First-principles data

## Sc₃RhCu₂, (10-10)-oriented film, thickness ≈ 8 Å, indexed as {211} in the underlying cubic cell, Ag substituted for the outermost Cu
GGA-PBEsol results
mean distance to the nearest neighbour: 2.656 Å
height between the outermost atoms: 6.759 Å
distance from a replaced site to the nearest atom of the rest of the film: 2.798 Å